According to r2SCAN+rVV10, one Cr atom on a perfect, vacancy-free 1T-ZrS2 ML sheet (freestanding) (TS for passing through the sheet) (remark: the spin state depends on the k-mesh) has a site-projected moment of Cr (Hirshfeld scheme) of 2.76 Bohr magnetons and a total spin magnetic moment of 2 Bohr magnetons.